DFT results

## rhombohedral C3NY8 in R-3m, No. 166, Hf_Y (next to 2 C and 1 N), with 12.5% hafnium
optB88-vdW results
average DOS within approximately ±0.4 eV of the Fermi level: 0.813 states/eV per atom

## tetragonal Ca2Pt4Sn3Zn in P-4m2, No. 115, neutral Pt_i, 30 atoms/cell
BEEF-vdW results
average DOS within approximately ±0.4 eV of the Fermi level: 0.474 states/eV per atom

## cubic AlCTi3 in Pm-3m, No. 221, Zn_Al, substituted fraction x = 1/8
HSE06 results
average DOS within approximately ±0.4 eV of the Fermi level: 0.437 states/eV per atom

## orthorhombic Cu5Zn6 in Immm, No. 71, neutral V_Zn (11-fold site), 33 atoms/cell
LDA results
average DOS within approximately ±0.4 eV of the Fermi level: 0.263 states/eV per atom

## trigonal CMoNZr in P3, No. 143
MS1 results
average DOS within approximately ±0.4 eV of the Fermi level: 0.445 states/eV per atom

## orthorhombic Ga4La2MgZn3 in C222, No. 21
GGA-PBEsol results
average DOS within approximately ±0.4 eV of the Fermi level: 0.328 states/eV per atom

## monoclinic La4OSn2 in P21/m, No. 11
GGA-PBEsol results
average DOS within approximately ±0.4 eV of the Fermi level: 0.821 states/eV per atom

## 4Hb-tantalum(IV) selenide, Au_Ta (site 1 of 2), with 6.25% gold
MS-PBEl results
remark: doubtful: the cells may differ in a second way, such as a distortion that only some of them made, so their differences needn't come from the stated change
average DOS within approximately ±0.4 eV of the Fermi level: 0.529 states/eV per atom